{"formula": "Hg3SbAs2P3", "sg": "No. 157", "xc": "HSE06+D3(BJ)", "remark": "doubtful: it includes the strain energy of another functional's geometry", "ΔE_mix vs. P3m1 HgAsP and P3m1 HgSbP [meV atom⁻¹]": 2.855}